DFT results

AlCo4Ti3 (space group P4/mmm, no. 123)
functional: MACE-MPA-0 (machine-learned potential)
bulk modulus: 171 GPa

SnCd2Pb2Se5 (space group R-3m, no. 166), R-3m atomic arrangement with 25% mixed pairs
functional: PET-OMat-S (machine-learned potential)
bulk modulus: 51 GPa

LiSrSb (space group P6_3/mmc, no. 194)
functional: MACE-MPA-0 (machine-learned potential)
bulk modulus: 37 GPa

Fe5Pt3 (space group C2/m)
functional: SevenNet-0 (machine-learned potential)
bulk modulus: 111 GPa

SnPb3O (space group Pm-3m, no. 221)
functional: DFT-PBEsol
bulk modulus: 62 GPa

AlInGaScN4 (space group Pm, no. 6)
functional: DFT (r2SCAN)
bulk modulus: 170 GPa

Al5NiCo4 (space group P4/mmm, no. 123)
functional: DFT-PBEsol
bulk modulus: 189 GPa

Mg3InSn4 (space group Pmmm)
functional: PET-MAD-S 1.6 (machine-learned potential)
bulk modulus: 45 GPa

FeCo3Pt (space group P21/m)
functional: DFT-PBEsol
bulk modulus: 227 GPa

Sn2PdSr (space group Cmcm, no. 63)
functional: hybrid DFT (HSE06)
bulk modulus: 60 GPa

Nb2P3 (space group Cmcm, no. 63)
functional: PET-MAD-S 1.6 (machine-learned potential)
bulk modulus: 148 GPa

MgGaZn2 (space group Pmma, no. 51)
functional: MACE-MPA-0 (machine-learned potential)
bulk modulus: 53 GPa

NiRu3Zr2 (space group R-3m, no. 166)
functional: SevenNet-l3i5 (machine-learned potential)
bulk modulus: 189 GPa

Al2OTe2 (space group Imm2)
functional: hybrid DFT (HSE06)
bulk modulus: 20 GPa

Ru4ZrMg2Ge (space group P4/mmm, no. 123)
functional: MACE-MPA-0 (machine-learned potential)
bulk modulus: 157 GPa

Cs3SnSb3 (space group Cm)
functional: MACE-MPA-0 (machine-learned potential)
bulk modulus: 14 GPa

CdZnPd4Mg6Si4 (space group Cm, no. 8)
functional: SevenNet-l3i5 (machine-learned potential)
bulk modulus: 83 GPa

Zr4Ta4SiGe3 (space group Pm)
functional: PET-OMAD-S (machine-learned potential)
bulk modulus: 149 GPa

In3CuAs2S2 (space group P-4m2, no. 115)
functional: DFT (r2SCAN)
bulk modulus: 64 GPa

AlGaMg6 (space group P4/mmm, no. 123)
functional: PET-OMAD-S (machine-learned potential)
bulk modulus: 41 GPa

Tl3Pd2Y (space group P6/mmm, no. 191)
functional: PET-OMAD-S (machine-learned potential)
bulk modulus: 89 GPa

MgCaRb2As2 (space group P-4m2, no. 115)
functional: DFT-PBEsol
bulk modulus: 25 GPa

InCoFeTi (space group F-43m, no. 216)
functional: DFT (r2SCAN)
bulk modulus: 187 GPa

Ir2Ag3Ti3 (space group R-3m, no. 166)
functional: SevenNet-l3i5 (machine-learned potential)
bulk modulus: 177 GPa

GaCuMg2Se4 (space group I-4, no. 82)
functional: MACE-MPA-0+D3(BJ) (machine-learned potential)
bulk modulus: 57 GPa

1T-titanium(IV) sulfide (space group P-3m1, no. 164)
functional: GFN1-xTB (tight binding)
remark: doubtful: it relaxed to a cell whose proportions differ from the given one's by over 8%
bulk modulus: 47 GPa
experiment: bulk modulus 45.9 GPa

Fe7MnTa4Hf4 (space group P-43m, no. 215)
functional: SevenNet-l3i5 (machine-learned potential)
bulk modulus: 195 GPa

MnLa2CaO6 (space group R-3, no. 148)
functional: DFT (r2SCAN)
bulk modulus: 140 GPa

Ru4ZrHf3 (space group C2/m, no. 12)
functional: PET-OMAD-S (machine-learned potential)
bulk modulus: 193 GPa

Rb3Cl2Br (space group P-3m1, no. 164)
functional: PET-OMAD-S+D3(BJ) (machine-learned potential)
bulk modulus: 18 GPa

Mn2CoFe3 (space group C2/m, no. 12)
functional: DFT-PBEsol
remark: doubtful
bulk modulus: 206 GPa

Zn6W (space group Fm-3m, no. 225)
functional: PET-OMAD-S (machine-learned potential)
bulk modulus: 109 GPa